DFT results

When Ag substituting for Si in Ta2Si (I4/mcm) (1 in 8) is calculated with r2SCAN-L, the DOS within ~0.4 eV of EF is 0.595 states/eV per atom.
When spinel Ni₃S₄ is calculated with SCAN, the DOS within ~0.4 eV of EF is 0.568 states/eV per atom.
We ran BEEF-vdW on Nb₃Si₅C₈ (P3m1) and found that its DOS within ~0.4 eV of EF is 0.351 states/eV per atom.
We ran AM05 on a neutral vacant Pd site in ZnPd₂CoSc₄ (R3̄m) (32-atom cell) and found that its DOS within ~0.4 eV of EF is 0.709 states/eV per atom.
When neutral O in an interstitial position in Ni₂PdCo (I4̄m2) (32-atom cell) is calculated with DFT (r2SCAN), the DOS within ~0.4 eV of EF is 1.025 states/eV per atom, the spin polarization near the Fermi level is -73.32 % and the largest on-site spin moment is 2.110 μB.
When Zr₂Nb₂B₃ (C2/m) is calculated with DFT (PBEsol), the DOS within ~0.4 eV of EF is 0.447 states/eV per atom, the VRH shear modulus G is 102.3 GPa, the VRH Young's modulus is 255.2 GPa, the largest normal-mode wavenumber at the simulation cell's Brillouin-zone center is 626.5 cm-1, the VRH Poisson's ratio is 0.248 and the longitudinal sound velocity vl (polycrystalline) is 6.835 km/s.
When substitutional Cl on the B site in CrB-type NbB (1 in 14) is calculated with DFT (PBEsol), the DOS within ~0.4 eV of EF is 0.354 states/eV per atom.
When a neutral vacant Al site (next to 4 Al and 10 Mo) in Al₃Mo₄ (I4/mmm) (35-atom cell) is calculated with DFT (r2SCAN), the DOS within ~0.4 eV of EF is 0.503 states/eV per atom.
We ran DFT-LDA on IrSrSi₃ (Fmm2) and found that its DOS within ~0.4 eV of EF is 0.375 states/eV per atom.
When a neutral Hf self-interstitial in In₃Hf₅ (P6₃/mcm) (32-atom cell) is calculated with TM, the DOS within ~0.4 eV of EF is 0.898 states/eV per atom.
When substitutional Ta on the Mo site in MoHfSi (P31m) (1 in 9) is calculated with DFT (r2SCAN), the DOS within ~0.4 eV of EF is 0.791 states/eV per atom.
We ran TASK on TaRb₂F₂Br₄ (C2/m) and found that its DOS within ~0.4 eV of EF is 0.298 states/eV per atom.
We ran DFT (r2SCAN) on substitutional Pd on the Rh site (8-fold site) in Ga₃Rh₄Sc (R3̄m) (1 in 16) and found that its DOS within ~0.4 eV of EF is 0.358 states/eV per atom.
When substitutional O on the B site in CrB-type NiB (1 in 12) is calculated with PBEsol+U, the DOS within ~0.4 eV of EF is 0.299 states/eV per atom.
We ran DFT-LDA on a neutral vacant Zr site in Zr₂HfB₆ (P3̄1m) (27-atom cell) and found that its DOS within ~0.4 eV of EF is 0.186 states/eV per atom.
When cubic perovskite FeSrO₃ (Pm3̄m) is calculated with BLYP (remark: doubtful), the DOS within ~0.4 eV of EF is 0.236 states/eV per atom and the spin polarization near the Fermi level is -26.14 %.